Compound; System; Theory; Remark; Result
N2 adsorbed on Si/Ti-terminated C54-TiSi2(131) (axes a < b < c); -; optB88-vdW//rev-vdW-DF2; the same calculation in rev-vdW-DF2 missed its lab check; "surface binding energy of the adsorbate, Eb (negative if bound) -0.82 eV; ΔEf [NH3(g)/H2(g) reference] 0.73 eV"
am-Al2O3 with 7.2 F per nm² of surface; ligand transfer F* + Sn(acac)2 → acac* + SnF(acac), which hands acac to a top Al atom (originally bonded to 2 O and 2 F), 1.11 nm² cell; rev-vdW-DF2//r2SCAN+rVV10; "r2SCAN+rVV10 missed its lab check on barriers; a higher saddle may lie on the way; one patch of a glass that a learned potential made; the surface is metastable, as it has a lower form"; "activation energy from the adsorbed state 0.73 eV; transition state energy with respect to the separated reactants -1.22 eV; reverse activation energy from the adsorbed products 0.74 eV; maximum energy climb along the path through desorption, from any state to a later one 1.26 eV"
a 2-atom Au cluster on bare β-Si3N4(0001); unreacted with the surface; HSE06+D3(BJ)//r2SCAN+rVV10; "the same calculation in r2SCAN+rVV10 missed its lab check; the surface is metastable, as it has a lower form; the flat form isn't level"; energy of the heaped or upright form less the flat-lying form 0.76 eV
amorphous In-Ga-O with In:Ga = 2:1; Ga atom (bonded to 4 O at 1.82 to 1.90 Å), defect-free, quenched sample 1; DFT (r2SCAN); "such values missed their lab check; a learned potential made the glass"; "⁷¹Ga quadrupolar coupling constant C_Q 15.9 MHz; asymmetry parameter η of the electric field gradient tensor 0.80"